[r2SCAN+SOC] Ni2CuAl (space group I4/mmm), Ga substituting for Al, 1 in 8: D(E) averaged from about 0.4 eV below to about 0.4 eV above EF = 0.377 states/eV per atom
[DFT-HSE06] CoSi (100) surface (space group P2₁/c), d_slab = 7.6 Å: computed band gap = 0.00 eV
[N12] In₅Al₂N₂P₅ (space group Imm2), neutral Al vacancy defect (v_Al) (next to 4 P), 28 atoms/cell (remark: doubtful): total spin magnetic moment of the cell = 0.029 μB, highest spin magnetic moment among all atomic sites = 0.003 μB
[MACE-MPA-0 (machine-learned potential)] HfTiW₁₄ (space group Cmmm), neutral Hf-on-W antisite defect (Hf_W) (site 1 of 6), 32-atom cell, chemical potentials of the pure elements: E_f = 0.46 eV
[DFT-r2SCAN] RuIr₆Ga (space group P4/mmm), Co substituting for Ru (Co_Ru), site fraction 1/4: D(E) averaged from about 0.4 eV below to about 0.4 eV above EF = 0.710 states/eV per atom, spin polarization around the Fermi energy = 3.21 %, total spin magnetic moment of the cell = 2.462 μB, highest spin magnetic moment among all atomic sites = 2.057 μB
[DFT-HSE06] EuAgP (space group P6₃/mmc), neutral N interstitial (Nᵢ), 24-atom cell, chemical potentials of the pure elements (remark: doubtful: it includes the strain energy of another functional's geometry): E_f = 1.45 eV
[DFT-r2SCAN] Fe₂SnBiO₆ (space group R3), neutral Bi-on-Sn antisite defect (Bi_Sn), 40 atoms/cell (remark: not the ground state; doubtful: the run may have ended in a false, metastable or unconverged electronic or spin state): D(E) averaged from about 0.4 eV below to about 0.4 eV above EF = 0.307 states/eV per atom
[DFT-PBEsol] Li4NbSnF12 (space group C2/m) (remark: doubtful: the average over energy may be far from the value at the Fermi level itself, and can even change the other way): D(E) averaged from about 0.4 eV below to about 0.4 eV above EF = 0.537 states/eV per atom
[r2SCAN+D3(BJ)-ATM] Lu₂Cu₂In (100) surface (space group P4/mbm), d_slab = 7.2 Å (remark: doubtful): D(E) averaged from about 0.2 eV below to about 0.2 eV above EF = 0.769 states/eV per atom
[DFT-HSE06] Sc4IrCu2Zn (space group R-3m), neutral Sc vacancy (14-fold site), 32-atom cell: D(E) averaged from about 0.4 eV below to about 0.4 eV above EF = 0.516 states/eV per atom
[r2SCAN-L] AuAg₂ (space group P-62m), Pd substituting for Au (Pd_Au) (site 1 of 2), site fraction 1/9 (remark: doubtful: it includes the strain energy of another functional's geometry): substitutional energy = -0.13 eV
[DFT-HSE06] Li₂ZnSi (0001) surface (space group P6₃/mmc), d_slab = 12.2 Å: work function φ = 2.32 eV
[DFT-r2SCAN] MgPbSn₂Te₄ (space group P2/m), Al substituting for Sn (Al_Sn) (site 1 of 2), site fraction 1/8 (remark: doubtful: the k-mesh, or the interpolation on it, may be too coarse): average bond length at the dopant site (6 nearest neighbors) = 3.189 Å
[DFT-HSE06] RuNi₄ (space group I4/m), neutral C interstitial (Cᵢ), 30-atom supercell, Ru-rich conditions (remark: doubtful: it includes the strain energy of another functional's geometry): E_f = 0.44 eV
[PBEsol+DMFT] FeAl₆Si₂ (10-10) surface (space group P-62m), d_slab = 11.5 Å: computed band gap = 0.00 eV
[DFT-r2SCAN] Ti₂Ru₃Sb₂ (11-20) surface (space group R3m), d_slab = 4.4 Å: valence band maximum below the vacuum level = 4.25 eV
[DFT (LDA)] BeP2 (space group C2/c): computed width of the largest electronic gap close to EF = 0.765 eV, computed energy gap between occupied and unoccupied states = 0.765 eV
[DFT (LDA)] AuCu₆Sn₅ (space group P-6m2), Pt substituting for Cu (Pt_Cu) (site 1 of 3), site fraction 1/18: D(E) averaged from about 0.4 eV below to about 0.4 eV above EF = 0.362 states/eV per atom
[PET-MAD-S 1.6 (machine-learned potential)] Rh₇Pt₂ (space group P-31m): formation energy = -0.04 eV atom⁻¹
[DFT-HSE06] CaC₄O₄ (space group I4₁/amd), neutral O vacancy defect (v_O), 36-atom cell, chemical potentials of the pure elements: E_f = 4.54 eV
[DFT-PBEsol] SnGe2Si7 (space group P1), neutral Si vacancy (site 6 of 7), 30-atom cell: total spin magnetic moment of the cell = 0.100 μB, highest spin magnetic moment among all atomic sites = 0.008 μB
[N12] RbMg₄Sb₃ (space group R-3m), neutral Mg vacancy defect (v_Mg) (4-fold site), 32 atoms/cell: computed width of the largest electronic gap close to EF = 0.533 eV, computed energy gap between occupied and unoccupied states = 0.000 eV
[DFT-r2SCAN] CdSiPAs (010) surface (space group Cc), d_slab = 4.1 Å: E_surf = 0.59 J/m^2
[DFT-r2SCAN] BaSrTl₂I₆ (space group R3), Te substituting for I (Te_I) (site 1 of 2), dopant: Te, 16.7%: lattice parameter along the a axis = 8.470 Å, unit-cell edge length c = 23.04 Å, average bond length at the dopant site (4 nearest neighbors) = 3.255 Å, relative variation of the volume per atom = -5.489 %